DFT results

[AM05] NaCl-type argentous fluoride, +0.5% (110) biaxial strain (remark: doubtful): density of states within about 0.2 eV of the Fermi level = 0.192 states/eV per atom
[LAK] WMoN (I41md, tetragonal), +1% [110] uniaxial strain: density of states within about 0.2 eV of the Fermi level = 0.552 states/eV per atom
[PBEsol] NiAs-type nickel sulphide, -1% (0001) biaxial strain: density of states within about 0.2 eV of the Fermi level = 0.601 states/eV per atom, mean Fermi velocity = 3.614 10⁵ m/s, energy relative to the unstrained cell = 2.089 meV/atom, mean in-plane stress, positive in tension = -2.510 GPa
[SCAN] AuAg2Sn (Pmm2, orthorhombic), under biaxial strain of +1.6% in the (010) plane, other dimensions fixed: density of states within about 0.2 eV of the Fermi level = 0.283 states/eV per atom
[PBE] NbVP2 (Imm2, orthorhombic) (remark: doubtful): density of states within about 0.2 eV of the Fermi level = 0.238 states/eV per atom
[PBE] In2O (Pn-3m): density of states within about 0.2 eV of the Fermi level = 0.530 states/eV per atom
[revPBE] C49 TiSi2 (Cmcm), +2% uniaxial strain along [010]: density of states within about 0.2 eV of the Fermi level = 0.270 states/eV per atom
[PBEsol] ordered PtGe0.25Si0.75 (Pm, monoclinic), +0.5% (010) biaxial strain: density of states within about 0.2 eV of the Fermi level = 0.234 states/eV per atom, energy relative to the unstrained cell = 0.425 meV/atom, mean in-plane stress, positive in tension = 1.026 GPa
[PBEsol] Fe4Co (R-3m, rhombohedral): density of states within about 0.2 eV of the Fermi level = 0.577 states/eV per atom, spin polarisation near the Fermi level = 4.33 %, largest spin moment on one atom = 2.588 μB
[PBE] Sr2BiTaO6 (P4/mmm, tetragonal), 6 GPa: density of states within about 0.2 eV of the Fermi level = 0.104 states/eV per atom
[RPBE] TiSi (Fm-3m): density of states within about 0.2 eV of the Fermi level = 0.303 states/eV per atom, mean Fermi velocity = 3.363 10⁵ m/s
[optB88-vdW] Cu2NF (P-4m2, tetragonal): density of states within about 0.2 eV of the Fermi level = 0.338 states/eV per atom, mean Fermi velocity = 3.356 10⁵ m/s
[PBE] Ni6SbTe2 (I4mm, tetragonal): density of states within about 0.2 eV of the Fermi level = 0.796 states/eV per atom
[PBEsol] VSnS4 (Cmmm, orthorhombic), 3 GPa: density of states within about 0.2 eV of the Fermi level = 0.365 states/eV per atom, spin polarisation near the Fermi level = 60.94 %, largest spin moment on one atom = 1.073 μB
[SCAN] AgInPb2 (P-6m2, hexagonal): density of states within about 0.2 eV of the Fermi level = 0.401 states/eV per atom
[PBEsol] WTeO6 (P4/mmm, tetragonal), 15 GPa: density of states within about 0.2 eV of the Fermi level = 0.025 states/eV per atom